Calculated properties

compound & system & theory & remark & solute segregation energy to the lowest-energy site from a substitutional site in bulk Mo (negative if bound) [eV] \\
\hline
Nb at the Σ13 (510)[001] symmetric tilt grain boundary in bcc Mo & one solute atom per 0.76 nm² & RPBE & the same calculation in r2SCAN missed its lab check & -0.40 \\